Simulation summary

## CaY2TeSe3 in Pm
GGA-PBEsol results
directionally averaged hole effective mass (harmonic mean): 0.330 m_e
isotropic shear modulus μ (Hill approximation): 27.36 GPa
aggregate Young's modulus Y (VRH): 67.36 GPa
ω_max(Γ) of the simulation cell: 223.4 1/cm
energy relative to the composition-weighted average of CaY2Te4 and CaY2Se4 in their P2/m forms: 7.501 meV atom⁻¹
ν_H: 0.231

## MoSTe, isolated sheet, at an in-plane biaxial strain of +1%
GGA-PBE results
remark: doubtful
ionisation energy: 4.37 eV

## MoPO5 in P4/n, Ge substitutional on P, 1 out of 4
r²SCAN results
total spin magnetic moment of the cell: 3 μB
maximum local spin moment: 0.656 μB

## WMo3N4 in P-6m2, neutral Mo vacancy (site 2 of 2), simulation box of 32 atoms
GGA-PBEsol results
average outward displacement of the defect's nearest neighbors: 0.003 angstrom
maximum atomic displacement in the host lattice: 0.099 angstrom

## MnFe2Si in Fm-3m, Cu substituting for Mn, 1 in 8
r²SCAN results
near-E_F spin polarization: 60.61 %
total spin magnetic moment of the cell: 24.02 μB
maximum local spin moment: 2.940 μB

## IrPd2NiGe2(001) surface in P-4m2, 12.9 Å slab
PET-OMat-S (machine-learned potential) results
surface formation energy: 1.08 J/m²

## Mo2STe3 in P3m1, neutral Te interstitial, simulation box of 24 atoms
SCAN results
remark: doubtful
total spin magnetic moment of the cell: 0.118 μB
maximum local spin moment: 0.068 μB

## TiVNb2O8 in Immm
HSE results
calculated energy band gap: 0.00 eV